Simulation summary

Compound & Case & Method & Net spin on all the Al atoms [electrons] & Net spin on all the N atoms [electrons] & Net spin on all the Os atoms [electrons] \\
\hline
w-aluminum nitride & Al-site Os, Q = +2, S = 1/2, point group ~Cs & r²SCAN on HSE06 geometries & 0.07 & 0.31 & 0.62 \\